First-principles data

Si₂=N• dangling bond with added H near the polar-face Si₃N₄/GaN interface, amorphous Si₃N₄ on GaN(0001̄) (N face), interface no. 2, 1.8 Å from the interface into the Si₃N₄ / r²SCAN (remark: one site in one model; a lower structure may be missing; not checked against measurements) / H binding energy (positive if bound) relative to interstitial H 1.8 Å into amorphous Si₃N₄, Fermi level at mid-gap of GaN 0.37 eV / H binding energy, EF at the bottom of the GaN conduction band, reference interstitial H 1.8 Å into amorphous Si₃N₄, positive when bound 0.37 eV